SiHCl2 adsorbed on Si-terminated MnP-type RhSi(011) (axes b < a < c) precovered with 4.4 CH2CHCH2 per nm², supercell area of 1.58 nm² by r2SCAN+rVV10//rev-vdW-DF2 (remark: the same calculation in rev-vdW-DF2 missed its lab check on clean surfaces; the layer rearranges into a higher form than its reference, and a lower one may exist) -> E_form (ref. HCl(g), SiH4(g), H2(g)) -2.20 eV
H interstitial near the amorphous Al2O3/monolayer MoS2 interface, 0.4 Å into the monolayer MoS2 from interface 2, bonded to 1 S at charge +1, bonded to 1 S at charge -1, Fermi level at the VBM of monolayer MoS2, against H2 molecules by HSE06+D3(BJ) (remark: one site in one model; not checked against measurements) -> formation energy (q = +1) -0.21 eV, formation energy (q = 0) 1.40 eV, formation energy (q = -1) 3.20 eV